Calculations on triclinic Zn4HfGeSi2N8 in No. 1 with DFT (PBE) yield an electron effective mass m* of 0.30 m0.
Calculations on rock-salt KI with r2SCAN+D3(BJ) yield an electron effective mass m* of 0.34 m0. Experiment gives KI (Fm-3m) an electron mass of 0.54 m_e (rock salt, polaron mass).
With DFT (r2SCAN), we obtain for cubic ordered Ba0.5Sr0.5TiO3 in No. 225 (+1.5% biaxial strain parallel to (001)) an electron effective mass m* of 0.64 m0.
Calculations on YAuS2O8 in Amm2 with DFT (LDA) yield an electron effective mass m* of 0.53 m0.
With DFT (PBEsol), we obtain for PbHfO3 in Amm2 (+2.4% biaxial strain in the (100) plane, other dimensions held) an electron effective mass m* of 0.36 m0.
With DFT (PBEsol), we obtain for monoclinic Li4YSbO6 in No. 5 an electron effective mass m* of 0.57 m0.
Calculations on tetragonal Sc2O2Se in No. 139 with AM05 yield an electron effective mass m* of 3.15 m0.
With PBE+D3(BJ), we obtain for trigonal ordered W0.5Mo0.5SSe in No. 156 (+0.5% biaxial strain parallel to (0001)) an electron effective mass m* of 0.53 m0.
With PW91, we obtain for CsScOS in Pmm2 (remark: doubtful) an electron effective mass m* of 0.52 m0.
With DFT (r2SCAN), we obtain for tetragonal LiScO2 in No. 141 an electron effective mass m* of 0.72 m0.
Calculations on rhombohedral Li2TiWF12 in No. 166 (+3% (0001) biaxial strain, out-of-plane dimension fixed) with DFT (LDA) (remark: doubtful) yield an electron effective mass m* of 8.36 m0.
Calculations on monoclinic MgCdZn4O6 in No. 10 with mBJ yield an electron effective mass m* of 0.31 m0.